Computed values

Q: What does r2SCAN give for Pd4Ca2Sb3As [#115]?
A: The occupation n_4d per Pd atom is 9.4, the EF-referenced center of mass of the occupied Pd 4d partial DOS is -3.42 eV, the occupation n_5s per Sb atom is 1.6, the EF-referenced center of mass of the occupied Sb 5s partial DOS is -9.82 eV, the occupation n_5p per Sb atom is 3.7 and the EF-referenced center of mass of the occupied Sb 5p partial DOS is -3.39 eV.

Q: What does r2SCAN give for NbZr3Sc2N6 [#12]?
A: The occupation n_3d per Sc atom is 1.5, the EF-referenced center of mass of the occupied Sc 3d partial DOS is -4.26 eV, the occupation n_4d per Zr atom is 2.4, the EF-referenced center of mass of the occupied Zr 4d partial DOS is -4.46 eV, the occupation n_4d per Nb atom is 3.6 and the EF-referenced center of mass of the occupied Nb 4d partial DOS is -3.52 eV.

Task: estimate the r2SCAN result for GaCoCu2 [#123].
Answer: occupation n_4p per Ga atom 2.7 and EF-referenced center of mass of the occupied Ga 4p partial DOS -4.35 eV

Task: estimate the r2SCAN result for Rh5Ge7 [#107].
Answer: occupation n_4d per Rh atom 8.4, EF-referenced center of mass of the occupied Rh 4d partial DOS -3.01 eV, occupation n_4s per Ge atom 1.4, EF-referenced center of mass of the occupied Ge 4s partial DOS -8.77 eV, occupation n_4p per Ge atom 2.5 and EF-referenced center of mass of the occupied Ge 4p partial DOS -3.76 eV

Task: estimate the r2SCAN result for Pt4NiY2Si3 [#115].
Answer: occupation n_3p per Si atom 3.0 and EF-referenced center of mass of the occupied Si 3p partial DOS -4.28 eV

Q: What does r2SCAN give for MgRuSi [Pnma]?
A: The occupation n_4d per Ru atom is 7.8, the EF-referenced center of mass of the occupied Ru 4d partial DOS is -2.43 eV, the occupation n_3p per Si atom is 3.1 and the EF-referenced center of mass of the occupied Si 3p partial DOS is -3.65 eV.

Q: What does r2SCAN give for Mn2V9 [#12]?
A: The occupation n_3d per V atom is 4.0, the EF-referenced center of mass of the occupied V 3d partial DOS is -1.53 eV, the occupation n_3d per Mn atom is 6.0 and the EF-referenced center of mass of the occupied Mn 3d partial DOS is -1.77 eV.

Task: estimate the r2SCAN+rVV10 result for C11H12F2N4O3 [#4].
Answer: occupation n_2p per N atom 3.5, occupied N 2p band centre relative to the VBM -4.87 eV, occupation n_2p per F atom 5.3 and occupied F 2p band centre relative to the VBM -6.17 eV